DFT results

clean TiN(100), reaction [C6H6N]* + Ru(tmm)(CO)3 → [C6H6N]Ru(tmm)(CO)2* + CO (Ru(tmm)(CO)3 = tricarbonyl(trimethylenemethane)ruthenium) at a full inhibitor layer of aniline (bound by aniline → C6H6N* + ½ H2; 4.5 per nm²), slab cell with a surface area of 1.78 nm² by optB88-vdW//r²SCAN+rVV10 (remark: not checked against measurements; from a constrained structure, not a true saddle; its electronic state is in doubt) → activation barrier from the adsorbed state 5.80 eV
Si(001)-2x1:H, reaction SiHCl3(g) + H* → SiHCl2* + HCl(g) (exchange with a surface group; the two bonds swap partners) at a surface Si atom, lateral cell area of 2.36 nm² by r²SCAN+rVV10 (remark: not checked against measurements) → activation energy from the adsorbed state 1.94 eV, saddle-point energy relative to the separated reactants 1.64 eV, reverse activation energy from the adsorbed products 1.20 eV, energetic span of the reaction path, desorption included (largest rise from any state to a later one) 1.94 eV
methyl-functionalized amorphous SiO2 (model of SiOCH) with 2.8 Si-CH3/nm² and 1.4 OH/nm², reaction C2H3O2* + H2 → AcOH + H* at a full inhibitor layer of acetic acid (bound by AcOH + OH* → C2H3O2* + H2O; 0.7 per nm²), slab cell with a surface area of 1.45 nm² by HSE06-D3(BJ)//r²SCAN+rVV10 (remark: r2SCAN+rVV10 missed its lab check on layers' densities and losses; one patch of a glass that a learned potential made; the slab may have a lower form) → activation barrier from the adsorbed state 1.46 eV, ETS − E(separated reactants) 1.37 eV, reaction energy from the separated reactants to the adsorbed products 0.48 eV, overall reaction energy, separated reactants to separated products 0.93 eV, reaction energy for desorption of the gaseous product 0.45 eV
β-Si3N4(0001) with a NH2 coverage of 6.0 nm⁻² and a NH coverage of 6.0 nm⁻², etch step (*N)SiF3 + HF(g) + NH3(g) → *NH + NH3(g) + SiF4(g) (HF breaking the last Si-N back bond, with NH3 as the proton's relay; once the site has reacted with 2 HF; the site also has a dative bond), A = 1.50 nm² per surface cell by rev-vdW-DF2//r²SCAN+rVV10 (remark: r2SCAN+rVV10 missed its lab check on barriers; the reference surface relaxed to a lower form) → activation energy from the adsorbed state 0.78 eV, transition-state energy vs. reactants at infinite separation -0.47 eV, reverse activation energy from the adsorbed products 1.31 eV, effective barrier including desorption, defined as the largest rise from any state to a later state 1.19 eV
Si0.5Ge0.5(100)-(2×1) slab with every dimer atom bonded to a single Cl, etch step (*Ge)(*Si)SiCl2 + HCl(g) → (*Si)SiCl3 + *GeH (HCl breaking the Si-Ge back bond; once the site has reacted with 1 Cl2), A = 1.22 nm² per surface cell by HSE06-D3(BJ)//r²SCAN+rVV10 (remark: r2SCAN+rVV10 missed its lab check on barriers; a lower path may exist; includes the strain of a crowded layer; one random arrangement of the alloy) → activation energy from the adsorbed state 1.84 eV, transition-state energy vs. reactants at infinite separation 1.65 eV, Ea,overall (largest rise from any state to a later one) 1.84 eV
amorphous Al2O3 surface with an OH density of 7.2 nm⁻², reaction SiMe3(NEt2) → SiMe3* + NEt2* (SiMe3(NEt2) = (diethylamino)trimethylsilane), slab cell with a surface area of 1.11 nm² by ωB97M-V//r²SCAN+rVV10 (remark: r2SCAN+rVV10 missed its lab check on barriers; one patch of a glass that a learned potential made; the slab has a lower form) → activation barrier from the adsorbed state 1.45 eV, ETS − E(separated reactants) 0.34 eV
bare monoclinic HfO2(-111), reaction AlMe3 → AlMe2* + Me* (dissociative adsorption), 1.31 nm² cell by RPBE//r²SCAN+rVV10 (remark: r2SCAN+rVV10 missed its lab check on barriers) → activation energy from the adsorbed state 0.78 eV, relative energy of the TS (separated reactants = 0) -0.08 eV, reverse barrier 0.23 eV